crystal, symmetry, case, method, result
W3Pt11, Pm, "neutral platinum vacancy (VPt) (site 2 of 6), 28-atom cell", PBEsol, density of states within about 0.4 eV of the Fermi energy 0.701 states/eV per atom
Pd13In3, Amm2, "Cd substituting for In (next to 1 In and 11 Pd), 1 in 6", BEEF-vdW, density of states within about 0.4 eV of the Fermi energy 0.843 states/eV per atom
Pt7Ag4, C2/m, -, r2SCAN, density of states within about 0.4 eV of the Fermi energy 0.707 states/eV per atom
Cr2AlC, R-3m, -, PBEsol, density of states within about 0.4 eV of the Fermi energy 0.866 states/eV per atom; largest on-site spin moment 0.551 μB
Hf5Ge3, P63/mcm, "ruthenium incorporated on the hafnium sublattice (RuHf) (15-fold site), 1 in 20", r2SCAN, density of states within about 0.4 eV of the Fermi energy 0.505 states/eV per atom
Y4Ag, I4/m, "neutral interstitial silver (Ag(i)), 25-atom cell", MS0, density of states within about 0.4 eV of the Fermi energy 1.266 states/eV per atom
YCo2Ga2, I4/mmm, "tantalum incorporated on the yttrium sublattice (TaY), 1 in 5", optB88-vdW, density of states within about 0.4 eV of the Fermi energy 0.718 states/eV per atom
Ta2Nb4CN5, P-6m2, "neutral N interstitial, 48-atom cell", vdW-DF3-opt2, density of states within about 0.4 eV of the Fermi energy 0.198 states/eV per atom
Zr3NiO, Cmcm, -, r2SCAN, density of states within about 0.4 eV of the Fermi energy 0.663 states/eV per atom
HfSi2, C2/c, -, SG4, density of states within about 0.4 eV of the Fermi energy 0.263 states/eV per atom
TaNb3V2C3, P3m1, "neutral niobium vacancy (Vac(Nb)) (site 2 of 3), 36-atom cell", r2SCAN, density of states within about 0.4 eV of the Fermi energy 0.487 states/eV per atom
Sc5Si3, P63/mcm, "tungsten incorporated on the scandium sublattice (WSc) (15-fold site), 1 in 30", PBEsol, density of states within about 0.4 eV of the Fermi energy 0.682 states/eV per atom
BiRu3O6, R3, "neutral H interstitial, 30-atom cell", r2SCAN+D3(BJ), density of states within about 0.4 eV of the Fermi energy 0.559 states/eV per atom
Ti2V2GaS8, Imm2, -, MVS, density of states within about 0.4 eV of the Fermi energy 0.348 states/eV per atom; electron spin polarization in an energy window around EF 33.70 %; largest on-site spin moment 1.594 μB
PtPd3Au2, P4/mmm, "neutral gold vacancy (VAu), 24-atom cell", r2SCAN+SOC, density of states within about 0.4 eV of the Fermi energy 1.082 states/eV per atom
Ti2CoIr3, R-3m, -, PBEsol, density of states within about 0.4 eV of the Fermi energy 1.295 states/eV per atom
InNiSn, F-43m, -, LDA, density of states within about 0.4 eV of the Fermi energy 0.393 states/eV per atom
PtSbTe, P213, -, PBEsol, density of states within about 0.4 eV of the Fermi energy 0.469 states/eV per atom
TaW6Mo, P4/mmm, "zirconium incorporated on the tantalum sublattice (ZrTa), 1 in 4", HISS, density of states within about 0.4 eV of the Fermi energy 0.273 states/eV per atom
Cr2Co5NiS8, I-4m2, -, r2SCAN, density of states within about 0.4 eV of the Fermi energy 0.906 states/eV per atom; excess enthalpy over a mechanical mixture of P-43m CrNi3S4 and P-43m CrCo3S4 3.595 meV per atom
NbMoSSe3, Pmm2, "As substituting for S, 1 in 4", r2SCAN+D3(BJ), density of states within about 0.4 eV of the Fermi energy 0.500 states/eV per atom
MgAu6, P4/mmm, "neutral magnesium vacancy (VMg), 28-atom cell", r2SCAN, density of states within about 0.4 eV of the Fermi energy 0.253 states/eV per atom
Ti4V2C3N3, P3m1, "neutral carbon antisite on the nitrogen site (C(N)) (site 3 of 3), 48-atom cell", r2SCAN, density of states within about 0.4 eV of the Fermi energy 0.417 states/eV per atom
Pd5AgZn4, P4/mmm, "neutral zinc vacancy (VZn) (site 2 of 2), 40-atom cell", PBEsol, density of states within about 0.4 eV of the Fermi energy 0.269 states/eV per atom
Hf2MnCo3, R-3m, "neutral manganese vacancy (VMn), 24-atom cell", HISS, density of states within about 0.4 eV of the Fermi energy 0.411 states/eV per atom; electron spin polarization in an energy window around EF -0.37 %; total spin moment per cell 20.38 μB; largest on-site spin moment 3.529 μB
Zr4NiGa, P4/mcc, -, r2SCAN, density of states within about 0.4 eV of the Fermi energy 1.170 states/eV per atom; elastic constant C11 164.5 GPa; elastic constant C12 109.5 GPa; elastic constant C13 87.43 GPa; elastic constant C33 151.6 GPa; elastic constant C44 23.60 GPa
IrPt5Pd4Si5, C2, middle pair, r2SCAN, density of states within about 0.4 eV of the Fermi energy 0.320 states/eV per atom
Cu2MnSbS4, I-42m, "neutral Mn vacancy, 32-atom cell", PBEsol, density of states within about 0.4 eV of the Fermi energy 0.321 states/eV per atom; electron spin polarization in an energy window around EF 38.03 %; total spin moment per cell 9.356 μB; largest on-site spin moment 3.971 μB
TaMo3S6Se2, P-6m2, "Cl substituting for S (site 3 of 3), 1 in 18", MVS, density of states within about 0.4 eV of the Fermi energy 0.331 states/eV per atom
Ti2AlSn, P4/mmm, -, HSE06, density of states within about 0.4 eV of the Fermi energy 0.474 states/eV per atom
Ti2AlC MAX phase, -, "chlorine incorporated on the carbon sublattice (ClC), 1 in 8", HISS, density of states within about 0.4 eV of the Fermi energy 0.324 states/eV per atom
VAu6Cu, Pmmm, "platinum incorporated on the copper sublattice (Pt(Cu)), 1 in 4", HSE06, density of states within about 0.4 eV of the Fermi energy 0.331 states/eV per atom; total spin moment per cell 0.000 μB; largest on-site spin moment 2.628 μB